DFT results

Ag4OI2 (space group I4/mmm) by GGA-PBEsol (remark: doubtful) → density of electronic states g(E) within roughly 0.2 eV on either side of the Fermi level 0.047 states/eV per atom
Al5Cu2Ni2Rh (space group #8), [001], [010] shear strain component = +4.5% by GGA-PBEsol → density of electronic states g(E) within roughly 0.2 eV on either side of the Fermi level 0.360 states/eV per atom, strain-induced change in total energy 5.694 meV per atom, τ 2.978 GPa